Computed values

According to HSE06, a rhenium-for-indium substitution in In-Bi compound InBi (P4/nmm) (25% Re) has a N(E) within ~0.4 eV of E_F of 0.498 states/eV per atom.

According to r²SCAN+rVV10, Co2PdNi (I-4m2) has a N(E) within ~0.4 eV of E_F of 0.803 states/eV per atom, a spin polarisation near the Fermi level of -68.44 % and a largest atomic spin magnetic moment of 2.076 μ_B.

At the r²SCAN+D3(BJ) level, Pt₃GaO₈ (platinum gallium oxide) (R-3m) shows a N(E) within ~0.4 eV of E_F of 0.597 states/eV per atom.

According to PBEsol, a rhenium-for-scandium substitution in rocksalt ScS (Fm-3m) (1 in 16) has a N(E) within ~0.4 eV of E_F of 0.495 states/eV per atom.

At the HISS level, a neutral tin-site vacancy in ordered Sn₀.₂₅Ge₀.₇₅ (I-42d) (32-atom cell) shows a N(E) within ~0.4 eV of E_F of 0.148 states/eV per atom.

According to PBEsol, a neutral nickel antisite on the cobalt site in SrCoNiP₂ (strontium cobalt nickel phosphide) (I-4m2) (25-atom cell) has a N(E) within ~0.4 eV of E_F of 0.785 states/eV per atom, a total spin moment m_s of the cell of 0.000 μ_B and a largest atomic spin magnetic moment of 0.000 μ_B.

At the MS-PBEl level, a cadmium-for-titanium substitution in B2 TiRu (Pm-3m) (1 in 16) shows a N(E) within ~0.4 eV of E_F of 0.263 states/eV per atom.

At the HSE06 level, a phosphorus-for-arsenic substitution in MgPd₇As₂Te₂ (I4/mmm) (1 in 4) shows a N(E) within ~0.4 eV of E_F of 0.319 states/eV per atom.

At the r²SCAN level, Y2Fe3Al (P63/mmc) shows a N(E) within ~0.4 eV of E_F of 1.051 states/eV per atom, a spin polarisation near the Fermi level of -46.18 % and a largest atomic spin magnetic moment of 2.643 μ_B.

At the r²SCAN+rVV10 level, a neutral iridium antisite on the gallium site in Fe-Ir-Ga compound FeIrGa (P-62m) (27-atom cell) shows a N(E) within ~0.4 eV of E_F of 0.479 states/eV per atom, a spin polarisation near the Fermi level of -22.10 %, a total spin moment m_s of the cell of 30.7 μ_B and a largest atomic spin magnetic moment of 3.295 μ_B.

According to TM, MgLaPt4Al2 (R-3m) has a N(E) within ~0.4 eV of E_F of 0.390 states/eV per atom.

According to r²SCAN, Ni substituting for Sb in rhombohedral Sb (R-3m) (1 in 32) has a N(E) within ~0.4 eV of E_F of 0.311 states/eV per atom.

At the LDA level, Y2Ge3 (Immm) shows a N(E) within ~0.4 eV of E_F of 0.367 states/eV per atom.

At the MS0 level, a neutral iridium-site vacancy in Mg-Ir-Rh compound Mg₄IrRh₃ (R-3m) (32-atom cell) shows a N(E) within ~0.4 eV of E_F of 0.638 states/eV per atom.

At the r²SCAN+SOC level, a silver-for-indium substitution in La-Ni-In compound LaNi₂In (Pmma) (1 in 8) shows a N(E) within ~0.4 eV of E_F of 0.664 states/eV per atom.

At the r²SCAN level, a tin-for-gold substitution in A15 Ta₃Au (Pm-3n) (1 in 16) shows a N(E) within ~0.4 eV of E_F of 1.030 states/eV per atom.

At the r²SCAN level, Ag substituting for Mg in SrMg2Cu2Sn2 (R-3m) (1 in 8) shows a N(E) within ~0.4 eV of E_F of 0.214 states/eV per atom.

At the PBEsol level, a cobalt-for-iron substitution (site 4 of 4) in Fe-Ni compound Fe₁₅Ni (Pm-3m) (1 in 30) shows a N(E) within ~0.4 eV of E_F of 0.989 states/eV per atom, a spin polarisation near the Fermi level of 10.00 %, a total spin moment m_s of the cell of 69.23 μ_B and a largest atomic spin magnetic moment of 2.363 μ_B.

At the N12-SX level, an arsenic-for-silicon substitution (site 5 of 10) in SnSi₅ (tin silicide) (P3m1) (1 in 30) shows a N(E) within ~0.4 eV of E_F of 0.103 states/eV per atom.

According to r²SCAN+rVV10, V₄InC₂As (P-6m2) has a N(E) within ~0.4 eV of E_F of 0.595 states/eV per atom.

According to r²SCAN+rVV10, the Y-Pt-Cu compound Y₄PtCu₃ (Pmm2) has a N(E) within ~0.4 eV of E_F of 0.703 states/eV per atom.

At the HSE06 level, the Y-Cu-Ga compound YCu₃Ga₂ (Cmmm) shows a N(E) within ~0.4 eV of E_F of 0.300 states/eV per atom.

According to HSE06, a neutral C-on-Ga antisite in Ti2GaC (R-3m) (64-atom cell) has a N(E) within ~0.4 eV of E_F of 0.279 states/eV per atom.

According to PBEsol, the La-Pd-In-Ga compound La₂Pd₃InGa₄ (C222) has a N(E) within ~0.4 eV of E_F of 0.586 states/eV per atom.

At the HSEsol level, a neutral scandium-site vacancy (next to 2 As, 1 Se and 3 Te) in Sc₆As₂Te₃Se (C2/m) (36-atom cell) shows a N(E) within ~0.4 eV of E_F of 0.358 states/eV per atom.

At the HSEsol level, a neutral krypton interstitial in Ba₂Ag₄BiAs₃ (barium silver bismuth arsenide) (P-4m2) (30-atom cell) shows a N(E) within ~0.4 eV of E_F of 0.204 states/eV per atom.

According to HSE06, Cu3Sn (P63/mmc) has a N(E) within ~0.4 eV of E_F of 0.212 states/eV per atom.

At the PBEsol level, Ca8Cu3Ni (Pm) shows a N(E) within ~0.4 eV of E_F of 0.755 states/eV per atom and an alloy formation enthalpy from the Pnma parent compounds Ca₂Ni and Ca₂Cu of -1.064 meV atom⁻¹.

At the HISS level, the Y-Rh-Pd compound Y₆Rh₅Pd (Cmmm) shows a N(E) within ~0.4 eV of E_F of 0.394 states/eV per atom.

According to r²SCAN+rVV10, TiRu4Al3 (I4/mmm) has a N(E) within ~0.4 eV of E_F of 0.655 states/eV per atom.

At the r²SCAN level, YCo₂SiP (I4mm) shows a N(E) within ~0.4 eV of E_F of 0.522 states/eV per atom, a spin polarisation near the Fermi level of 24.28 % and a largest atomic spin magnetic moment of 0.584 μ_B.

At the r²SCAN+rVV10 level, Ca2Pd2Cu (C2/m) shows a N(E) within ~0.4 eV of E_F of 0.336 states/eV per atom.